Simulation summary

gas-phase reaction MoOF4 + cyclo[NHSiH2NHSiH2] → MoO(cyclo[NSiH2NHSiH2])F3 + HF, second reactant: a molecular model of a silazane ring of two Si; surface modeled: silicon nitride
functional: transition-state theory with Eckart tunneling on r²SCAN-D4//ωB97X-D3(BJ) (ωB97X-V for some structures)
remark: not checked against measurements; a structure keeps a stray imaginary mode
log10 of the bimolecular rate constant in cm³/(molecule·s) at 100 °C (high-pressure limit): -17.2
log10 of the bimolecular rate constant in cm³/(molecule·s) at 200 °C (high-pressure limit): -16.7
log10 of the bimolecular rate constant in cm³/(molecule·s) at 300 °C (high-pressure limit): -16.3
log10 of the bimolecular rate constant in cm³/(molecule·s) at 400 °C (high-pressure limit): -16.1

amorphous mixed oxide of indium, gallium and zinc in the atomic proportions 1:1:4, Ga atom (bonded to 4 O; 2.93 Å from the defect) at an O vacancy (charge 0; the missing O was bonded to 1 In, 1 Ga and 1 Zn; nearest metals In at 1.1 Å, Zn at 1.8 Å, Ga at 2.9 Å, Zn at 3.1 Å and Zn at 3.3 Å)
functional: r²SCAN
remark: not checked against measurements; a learned potential made the glass; with the core hole its sign may differ
initial-state Ga 1s binding energy relative to the average for gallium in the defect-free film: 0.22 eV
initial-state Ga 1s core-level binding energy shift relative to the same atom in the defect-free structure: 0.30 eV

InGaZnO4 (R3m) with W on 11.1% of the Ga sites (1.4×10²¹ cm⁻³), crystal with Ga and Zn in separate layers, periodic array of neutral dopants, at the undoped r2SCAN lattice, site symmetry m, no spin-orbit coupling
functional: r²SCAN
remark: the same calculation in HSE06 missed its lab check; another form is close in energy, and other methods may prefer it
conductivity effective mass along c (pristine host, rigid-band model, same electron density): 0.519 m_0
optical effective mass perpendicular to the c axis (undoped host, rigid bands, same electron concentration): 0.444 m_0

gas-phase reaction RuCp(SiH3)(CO)2 → Ru(SiH3)(CO)2 + Cp
functional: ωB97M-V//PBE0-D3(BJ) in PySCF
remark: not checked against measurements; unsure, as CCSD(T) disagrees
bond dissociation enthalpy (BDE) at 298 K: 460.9 kJ mol⁻¹

bare (110) face of tungsten, reaction SiH2(NEt2)2 → SiH(NEt2)2* + H* (SiH2(NEt2)2 = bis(diethylamino)silane) at a full inhibitor layer of (dimethylamino)trimethylsilane (bound by SiMe3(NMe2) → SiC5H14N* + ½ H2; 2.0 per nm²), less one molecule per cell,, 1.48 nm² cell, gas at 10 Pa
functional: transition-state theory on optB88-vdW//r²SCAN+rVV10
remark: not checked against measurements; with estimated vibrations
Arrhenius parameter Ea for the rate constant from the adsorbed state at 250 °C: 0.04 eV
base-10 logarithm of the unimolecular rate constant from the adsorbed state in s⁻¹ at 250 °C: 12.6
log10(k_−1/s⁻¹) for the reverse step at 250 °C: 11.1
log10 of the fraction of impinging molecules that react at 250 °C: 0.0

amorphous mixed oxide of indium, gallium and zinc in the atomic proportions 5:1:6, O atom (bonded to 3 In and 1 Zn; 2.74 Å from the defect) at interstitial H (charge -1; as H on metal; nearest metals In at 1.9 Å, Zn at 1.9 Å, Zn at 2.4 Å, In at 2.5 Å and Ga at 3.2 Å)
functional: LAK on r²SCAN geometries
remark: such values missed their lab check; a learned potential made the glass; usually not the lowest form at this charge
¹⁷O quadrupolar coupling constant C_Q: 2.49 MHz

rutile TiO2 with 1 La for Ti and 1 Ta for Ti in 8 formula units, lowest arrangement found, stress-free, space group P1, the ideal rutile cell's axes a ≤ b, single domain at 0 K and fixed strain
functional: r²SCAN+rVV10 with PBEsol's Born charges and ε∞
remark: this method missed its lab check; the rutile cell is partly reconstructed; the cell is polar, so this may be a frozen ferroelectric's response; undoped rutile TiO2 comes out much too soft
secant permittivity along c between ±1 MV/cm: 50.5
polarization change ΔP from 0 to 1 MV/cm along the stiffer of the ±c directions: 4.19 μC/cm2
stored energy density at 1 MV/cm along c (stiffer field polarity): 2.06 J/cm³
induced polarization at 1 MV/cm in the softer direction along the c axis: 4.57 μC/cm2
Wst at 1 MV/cm (field along the softer of ±c): 2.33 J/cm³

amorphous TiO2 with 4.1 OH/nm², reaction O-H* + HfCl4 → O-HfCl3* + HCl at a full inhibitor layer of butanethiol (bound by BuSH + OH* → C4H9S* + H2O; 2.7 per nm²), 1.46 nm² cell
functional: HSE06-D3(BJ)//r²SCAN+rVV10
remark: not checked against measurements; one patch of a glass that a learned potential made
reaction energy with the products still adsorbed, referenced to the separated reactants: -1.28 eV
ΔEr for non-interacting reactants going to non-interacting products: -0.74 eV